| crystal | symmetry | system | method | theoretical band gap E_g [eV] | experimental value |
|---|---|---|---|---|---|
| ZnSiO3 (zinc metasilicate) | Ibam, no. 72 | - | HSE06@PBE | 5.42 | - |
| AlN | F-43m | (110) surface, 9.3 Å film | hybrid DFT (HSE06) | 3.88 | bulk AlN (zincblende, F-43m): band gap 5.4 eV (298 K) |